Fr5AuBr4 (space group #139), (100) slab, 10.3 Å slab | PBEsol | conduction band minimum below the vacuum level 1.8 eV
BaCu2Se2 (space group #164), (11-20) slab, 6.3 Å slab | PBEsol | conduction band minimum below the vacuum level 2.3 eV